With r2SCAN, we obtain for Ba₂Pd₄SnGe₃ [P4̄m2, No. 115] a reflectivity (450 nm) of 36 %, a reflectivity (550 nm) of 64 %, a reflectivity (633 nm) of 68 % and a reflectivity (650 nm) of 68 %.
With r2SCAN+rVV10, we obtain for Y₈PTe₄Se₃ [R3̄m, No. 166] a reflectivity (450 nm) of 19 %, a reflectivity (550 nm) of 30 %, a reflectivity (633 nm) of 44 % and a reflectivity (650 nm) of 47 %.
Calculations on La₅Mg₄Zn₄ [I4/m, No. 87] with r2SCAN yield a reflectivity (450 nm) of 59 %, a reflectivity (550 nm) of 64 %, a reflectivity (633 nm) of 61 % and a reflectivity (650 nm) of 61 %.
Calculations on TiTa5Ir2 [P-4m2] with r2SCAN yield a reflectivity (450 nm) of 66 %, a reflectivity (550 nm) of 63 %, a reflectivity (633 nm) of 62 % and a reflectivity (650 nm) of 62 %.